{"compound": "a layer of atomic H on the Pt(111) surface", "system": "10.6 H atoms/nm²", "method": "RPBE on rescaled rev-vdW-DF2 geometries", "remark": "the same calculation in rev-vdW-DF2 missed its lab check on pure metals", "average adsorption energy per hydrogen atom relative to ½ H2(g), exothermic adsorption negative [eV]": -0.30}
{"compound": "a layer of atomic H on the stepped Ir(211) surface", "system": "15.1 H atoms/nm²", "method": "BEEF-vdW on rescaled rev-vdW-DF2 geometries", "remark": "the same calculation in rev-vdW-DF2 missed its lab check on pure metals", "average adsorption energy per hydrogen atom relative to ½ H2(g), exothermic adsorption negative [eV]": -0.38}